4H-SiC, Re<sub>C</sub> center, site 2a, first coordination shell 4 × Si, average site–Si distance 1.89 Å by r2SCAN → distance from the Re atom to its nearest neighbour, Si (charge 0) 2.18 Å, displacement of the Re atom from the lattice site (charge 0) 0.98 Å, distance from the Re atom to its nearest neighbour, Si (charge -1) 2.17 Å, displacement of the Re atom from the lattice site (charge -1) 1.04 Å